Simulation summary

## Mg1 O1 (Fm-3m), C on the Mg site, μ_i = μ_i(pure element) for every species
r2SCAN with HSE06 band edges results
remark: not checked against measurements
E_form (E_F at midgap): 9.16 eV
q minimizing the formation energy E_f(q) at E_F = E_g/2 above the VBM: 1 e